First-principles data

OH-terminated amorphous Al2O3 (7.2 OH nm⁻²), tetrakis(dimethylamido)molybdenum adsorbed on a full inhibitor layer of aniline (bound by aniline + OH* → C6H6N* + H2O; 4.5 per nm²), less one molecule per cell,, 1.11 nm² of surface per supercell
functional: rev-vdW-DF2//r²SCAN+rVV10
remark: not checked against measurements; one patch of a glass that a learned potential made; the slab has a lower form
molecular adsorption energy (negative if bound): -0.61 eV

bare Ru(0001), bis(cyclopentadienyl)ruthenium adsorbed on a full inhibitor layer of 3-hexyne (bound by hexyne → C6H9* + ½ H2; 3.2 per nm²), 1.57 nm² cell
functional: rev-vdW-DF2//r²SCAN+rVV10
remark: not checked against measurements
molecular adsorption energy (negative if bound): -0.57 eV

pristine (100) surface of TiN, RuO4 adsorbed on a full inhibitor layer of 1,3-dimethylimidazol-2-ylidene (bound by IMe → C5H7N2* + ½ H2; 3.4 per nm²), less one molecule per cell,, 1.78 nm² of surface per supercell
functional: optB88-vdW//r²SCAN+rVV10
remark: not checked against measurements; its electronic state is in doubt
molecular adsorption energy (negative if bound): -6.66 eV

amorphous SiO2 with 4.1 OH per nm², dicarbonyl(cyclopentadienyl)(ethyl)ruthenium adsorbed on a full inhibitor layer of (dimethylamino)trimethylsilane (bound by SiMe3(NMe2) + H* → SiC3H9* + C2H7N; 2.8 per nm²), 1.45 nm² cell
functional: rev-vdW-DF2//r²SCAN+rVV10
remark: not checked against measurements; one patch of a glass that a learned potential made; the slab has a lower form
molecular adsorption energy (negative if bound): -0.49 eV

clean copper (111) surface, trimethylaluminium adsorbed on a full inhibitor layer of acetic acid (bound by AcOH → C2H3O2* + ½ H2; 6.7 per nm²), less one molecule per cell,, 1.48 nm² of surface per supercell
functional: rev-vdW-DF2//r²SCAN+rVV10
remark: not checked against measurements; the inhibitors move aside, over an unknown barrier
molecular adsorption energy (negative if bound): -0.82 eV

clean tungsten (110) surface, (cyclopentadienyl)tris(dimethylamido)hafnium adsorbed on a full inhibitor layer of benzaldehyde (bound by benzaldehyde → C7H5O* + ½ H2; 2.0 per nm²), less one molecule per cell,, 1.48 nm² of surface per supercell
functional: rev-vdW-DF2//r²SCAN+rVV10
remark: not checked against measurements
molecular adsorption energy (negative if bound): -2.02 eV

amorphous Si2N2O (1.7 NH2/nm², 3.4 OH/nm², 3.4 NH/nm²), GeCl4 adsorbed, 1.18 nm² of surface per supercell
functional: r²SCAN+rVV10
remark: not checked against measurements; includes a surface proton's move; one patch of a glass that a learned potential made; the slab has a lower form
molecular adsorption energy (negative if bound): -0.75 eV

bare Mo(110), (tert-butylimido)tris(dimethylamido)tantalum adsorbed, 1.12 nm² cell
functional: RPBE//r²SCAN+rVV10
remark: not checked against measurements
molecular adsorption energy (negative if bound): 0.00 eV

OH-terminated amorphous Ta2O5 (4.7 OH nm⁻²), HfI4 adsorbed, 1.27 nm² of surface per supercell
functional: ωB97M-V//r²SCAN+rVV10
remark: not checked against measurements; includes a surface proton's move; one patch of a glass that a learned potential made; the slab has a lower form
molecular adsorption energy (negative if bound): -2.79 eV

amorphous Si3N4 with 4.3 NH2 and 4.3 NH per 100 Å² of surface, tricarbonyl(trimethylenemethane)ruthenium adsorbed on a full inhibitor layer of trichloro(propyl)silane (bound by Si(nPr)Cl3 + H* → SiC3H7Cl2* + HCl; 2.6 per nm²), 1.16 nm² of surface per supercell
functional: optB88-vdW//r²SCAN+rVV10
remark: not checked against measurements; one patch of a glass that a learned potential made; the slab has a lower form
molecular adsorption energy (negative if bound): -0.83 eV

OH-terminated amorphous HfO2 (6.7 OH nm⁻²), H2O adsorbed on a full inhibitor layer of trichloro(propyl)silane (bound by Si(nPr)Cl3 + H* → SiC3H7Cl2* + HCl; 2.5 per nm²), 1.19 nm² of surface per supercell
functional: r²SCAN+rVV10
remark: this method missed its lab check on layers' densities and losses; one patch of a glass that a learned potential made
molecular adsorption energy (negative if bound): -0.83 eV

bare Pt(111), tetrakis(tert-butoxo)hafnium adsorbed, 1.67 nm² cell
functional: optB88-vdW//r²SCAN+rVV10
remark: not checked against measurements; its electronic state is in doubt
molecular adsorption energy (negative if bound): -2.30 eV